Calculated properties

Task: estimate the PBEsol+DMFT result for WC-type MoP.
Answer: maximum dynamically screened moment of a d shell in the paramagnetic state 0.083 μ_B, largest instantaneous d-shell magnetic moment 1.716 μ_B and m*/m$_{band}$ 1.089

Q: What does PBEsol+DMFT give for BiMoN$_3$ (Cmcm)?
A: The maximum dynamically screened moment of a d shell in the paramagnetic state is 0.073 μ_B and the largest instantaneous d-shell magnetic moment is 1.663 μ_B.

Q: What does PBEsol+DMFT give for Cr$_2$S$_3$ (R$\bar{3}$c)?
A: The maximum dynamically screened moment of a d shell in the paramagnetic state is 3.100 μ_B and the largest instantaneous d-shell magnetic moment is 3.318 μ_B.

Q: What does PBEsol+DMFT give for Al$_2$Ni$_3$In (R$\bar{3}$m)?
A: The maximum dynamically screened moment of a d shell in the paramagnetic state is 0.069 μ_B, the largest instantaneous d-shell magnetic moment is 0.991 μ_B and the m*/m$_{band}$ is 1.365.

Task: estimate the PBEsol+DMFT result for CsKMnF2Cl4 (I-4m2).
Answer: maximum dynamically screened moment of a d shell in the paramagnetic state 3.142 μ_B and largest instantaneous d-shell magnetic moment 3.334 μ_B

Task: estimate the PBEsol+DMFT result for ordered MnGe$_{0.5}$Si$_{0.5}$As$_2$ (I$\bar{4}$) (remark: not the ground state).
Answer: maximum dynamically screened moment of a d shell in the paramagnetic state 4.178 μ_B and largest instantaneous d-shell magnetic moment 4.246 μ_B

Task: estimate the PBEsol+DMFT result for BaMnGa2Ge (P4/mmm) (+1.2% biaxial strain in the (100) plane).
Answer: maximum dynamically screened moment of a d shell in the paramagnetic state 0.429 μ_B, largest instantaneous d-shell magnetic moment 2.031 μ_B and m*/m$_{band}$ 1.323

Task: estimate the PBEsol+DMFT result for AgMn$_2$InTe$_4$ (I$\bar{4}$2m) (-1.5% (001) biaxial strain).
Answer: maximum dynamically screened moment of a d shell in the paramagnetic state 4.812 μ_B and largest instantaneous d-shell magnetic moment 4.832 μ_B

Q: What does PBEsol+DMFT give for D019 Mn$_3$Ge (uniaxial strain ε = -2.25% along [0001])?
A: The maximum dynamically screened moment of a d shell in the paramagnetic state is 3.008 μ_B and the largest instantaneous d-shell magnetic moment is 3.316 μ_B.

Q: What does PBEsol+DMFT give for CuNiSb (P4/nmm) (using the RhNiSb cell parameters)?
A: The maximum dynamically screened moment of a d shell in the paramagnetic state is 0.107 μ_B, the largest instantaneous d-shell magnetic moment is 0.960 μ_B and the m*/m$_{band}$ is 1.301.

Task: estimate the PBEsol+DMFT result for lithium niobite (LiNbO$_2$).
Answer: maximum dynamically screened moment of a d shell in the paramagnetic state 0.033 μ_B and largest instantaneous d-shell magnetic moment 1.512 μ_B

Q: What does PBEsol+DMFT give for TiNb$_2$Mn$_3$ (P4/mmm)?
A: The maximum dynamically screened moment of a d shell in the paramagnetic state is 0.246 μ_B, the largest instantaneous d-shell magnetic moment is 1.887 μ_B and the m*/m$_{band}$ is 1.362.

Task: estimate the PBEsol+DMFT result for HfNbAl4 (F-43m).
Answer: maximum dynamically screened moment of a d shell in the paramagnetic state 0.076 μ_B, largest instantaneous d-shell magnetic moment 1.742 μ_B and m*/m$_{band}$ 1.041

Task: estimate the PBEsol+DMFT result for NbFeCoSi (F$\bar{4}$3m).
Answer: maximum dynamically screened moment of a d shell in the paramagnetic state 0.723 μ_B, largest instantaneous d-shell magnetic moment 1.799 μ_B and m*/m$_{band}$ 2.376

Q: What does PBEsol+DMFT give for CaCo$_2$Si$_2$N (I4/mmm)?
A: The maximum dynamically screened moment of a d shell in the paramagnetic state is 0.141 μ_B, the largest instantaneous d-shell magnetic moment is 1.338 μ_B and the m*/m$_{band}$ is 1.275.

Q: What does PBEsol+DMFT give for W2RhCo (I4/mmm)?
A: The maximum dynamically screened moment of a d shell in the paramagnetic state is 0.135 μ_B, the largest instantaneous d-shell magnetic moment is 1.467 μ_B and the m*/m$_{band}$ is 1.162.

Task: estimate the PBEsol+DMFT result for V$_2$ReCuAs$_2$ (Imma).
Answer: maximum dynamically screened moment of a d shell in the paramagnetic state 0.170 μ_B, largest instantaneous d-shell magnetic moment 1.829 μ_B and m*/m$_{band}$ 1.175

Task: estimate the PBEsol+DMFT result for TaAuPtPd (I$\bar{4}$m2).
Answer: maximum dynamically screened moment of a d shell in the paramagnetic state 0.017 μ_B, largest instantaneous d-shell magnetic moment 0.772 μ_B and m*/m$_{band}$ 1.004

Task: estimate the PBEsol+DMFT result for BaRh2GaAs (I4mm) (+1% biaxial strain in the (100) plane, other dimensions held).
Answer: maximum dynamically screened moment of a d shell in the paramagnetic state 0.046 μ_B, largest instantaneous d-shell magnetic moment 1.174 μ_B and m*/m$_{band}$ 1.069

Q: What does PBEsol+DMFT give for Hf$_3$NbC$_4$ (P4/mmm)?
A: The maximum dynamically screened moment of a d shell in the paramagnetic state is 0.073 μ_B, the largest instantaneous d-shell magnetic moment is 1.642 μ_B and the m*/m$_{band}$ is 1.019.

Q: What does PBEsol+DMFT give for CuPdAu$_7$ (P312)?
A: The maximum dynamically screened moment of a d shell in the paramagnetic state is 0.012 μ_B, the largest instantaneous d-shell magnetic moment is 0.603 μ_B and the m*/m$_{band}$ is 1.005.

Q: What does PBEsol+DMFT give for Zr$_2$PdSb$_3$ (P$\bar{4}$m2) (+3% (001) biaxial strain)?
A: The maximum dynamically screened moment of a d shell in the paramagnetic state is 0.021 μ_B, the largest instantaneous d-shell magnetic moment is 0.750 μ_B and the m*/m$_{band}$ is 1.008.

Q: What does PBEsol+DMFT give for ZrRu$_2$TaN$_4$ (P2/m)?
A: The maximum dynamically screened moment of a d shell in the paramagnetic state is 0.129 μ_B, the largest instantaneous d-shell magnetic moment is 1.342 μ_B and the m*/m$_{band}$ is 1.083.

Task: estimate the PBEsol+DMFT result for CuF$_3$ (P6$_3$22).
Answer: maximum dynamically screened moment of a d shell in the paramagnetic state 1.789 μ_B and largest instantaneous d-shell magnetic moment 1.838 μ_B